First-principles data

3C-SiC (F-43m, No. 216), Ni_Si, 3C polytype, charge 0, spin 1, about Cs symmetry, nucleus: C with 4 Si at 1.88 to 1.89 Å, 4.76 Å from the atom with the most spin, mean of 4 alike by HSE06 hybrid DFT => smallest-magnitude principal value of the ¹³C hyperfine tensor 4.16 MHz, principal ¹³C hyperfine coupling constant of intermediate magnitude 4.18 MHz, largest-magnitude principal component of the carbon-13 HFC tensor 7.84 MHz, core-polarization contribution to the ¹³C isotropic hyperfine coupling constant -1.12 MHz